Calculated properties

When the Li_Cd defect in FrCdCl3 in Pm-3m, No. 221 (sublattice concentration 1/8) is calculated with HSE06 (remark: doubtful), the net spin magnetic moment per cell is 1 μB.
When the Na_i⁰ defect in Na2TiF6 in P-31m, No. 162 (27-atom simulation cell) is calculated with LDA, the net spin magnetic moment per cell is 1 μB and the maximum spin magnetic moment on a single atom is 0.279 μB.
When the P_S defect (site 1 of 6) in PbCd5S6 in Pm, No. 6 (sublattice concentration 1/12) is calculated with PBEsol (remark: doubtful), the net spin magnetic moment per cell is 0.181 μB and the maximum spin magnetic moment on a single atom is 0.022 μB.
We ran r2SCAN on the V_As⁰ defect (site 3 of 4) in Ga2AlPAs2 in C2, No. 5 (48-atom simulation cell) and found that its net spin magnetic moment per cell is 1 μB and its maximum spin magnetic moment on a single atom is 0.182 μB.
We ran r2SCAN+rVV10 on the F_i⁰ defect in CoPbO6At in P312, No. 149 (27-atom simulation cell) and found that its net spin magnetic moment per cell is 1 μB and its maximum spin magnetic moment on a single atom is 0.241 μB.
When the Ga_Ge defect in GeS2 in I-42d, No. 122 (sublattice concentration 1/16) is calculated with PBEsol+D3(BJ) (remark: doubtful: the moment doesn't fit the electron count, so bands are partly filled on this k-mesh), the net spin magnetic moment per cell is 0.839 μB and the maximum spin magnetic moment on a single atom is 0.097 μB.
When the N_O defect (site 7 of 8) in Hf2ZrTiO8 in Pm, No. 6 (12.5% N doping) is calculated with PBEsol+U, the net spin magnetic moment per cell is 1 μB and the maximum spin magnetic moment on a single atom is 0.397 μB.
When the V_N⁰ defect in CdHgC4N4S4 in P1, No. 1 (28-atom simulation cell) is calculated with LAK, the net spin magnetic moment per cell is 1 μB and the maximum spin magnetic moment on a single atom is 0.301 μB.